Computed values

P-1 Te3SeO8(001)/P-3m1 CaMg2Sb2(0001) was studied in r²SCAN+rVV10 with HSE06 band edges, where its valence offset (film less substrate) equals -3.43 eV and its conduction offset (film less substrate) equals -0.69 eV.
Within r²SCAN+rVV10, Re(0001) on top of TiSi-terminated Ti5Si3(0001) is found to have a spacing of 1.98 Å.